{"compound": "Ni + C2H4 dissociation channel of the isolated Ni(C2H4) molecule", "method": "r2SCAN-D4//ωB97X-D3(BJ)", "remark": "not checked against measurements; an electronic state is unsure", "dissociation energy at 0 K [eV]": 1.55}
{"compound": "gas-phase dissociation Ru(allyl)Cl(CO)2 → Ru(allyl)(CO)2 + Cl", "method": "B2GP-PLYP-D3(BJ)//ωB97X-D3(BJ)", "remark": "not checked against measurements", "dissociation energy at 0 K [eV]": 3.17}
{"compound": "TiF3(NH3) → TiF2(NH3) + F (gas phase)", "method": "B2GP-PLYP-D3(BJ)//ωB97X-D3(BJ)", "remark": "not checked against measurements", "dissociation energy at 0 K [eV]": 6.14}
{"compound": "gas-phase dissociation Ir(CO)(CNMe) → Ir(CNMe) + CO", "system": "CNMe: methyl isocyanide", "method": "B2GP-PLYP-D3(BJ)//ωB97X-D3(BJ)", "remark": "not checked against measurements", "dissociation energy at 0 K [eV]": 2.40}